DFT results

lanthanum nickel copper germanide (La2NiCuGe2) (P-6m2) by SevenNet-l3i5 (machine-learned potential) -> formation energy -0.7 eV atom⁻¹
CoRh2SeS3 (R-3m) by DFT-PBEsol -> transverse wave speed cT in a polycrystalline solid 2.707 km/s, elastic-constant Debye temperature TD 360.0 K
indium gallium nitride (In3Ga2N5) (R3m), sulfur on the nitrogen site (site 3 of 5), 20% S by rVV10 (remark: doubtful) -> total spin magnetic moment of the cell 0.281 μ_B, largest single-site spin moment (m_max) 0.062 μ_B
Ba4AuAg2 intermetallic (C2/m), (110) face, 13.8 Å film by r2SCAN-L (remark: doubtful: it includes the strain energy of another functional's geometry) -> γ_surf 0.5 J/m^2
Sn2Sb2Se5 (P-3m1), sulfur on the selenium site (next to 3 Sb), 5% S by r2SCAN+rVV10 -> lattice parameter a 4.102 angstrom, unit-cell edge length c 16.62 angstrom, average nearest-neighbor distance at the 3-coordinate dopant site 2.674 angstrom, ΔV_atom/V_atom -0.368 %
SrScIn intermetallic (P4/nmm) by DFT (LDA) -> calculated VBM–CBM gap 0.0 eV
magnesium platinum arsenide (MgPtAs) (F-43m), neutral arsenic on the platinum site, 48-atom cell by DFT-r2SCAN (remark: doubtful) -> D(E) averaged from about 0.4 eV below to about 0.4 eV above EF 0.347 states/eV per atom
indium sulfide (In2S3) (Cmc21) by DFT (LDA) -> calculated direct band gap 1.209 eV [expt.: In2S3 (β, I41/amd): smallest direct gap = 2.03 eV (300 K, optical)]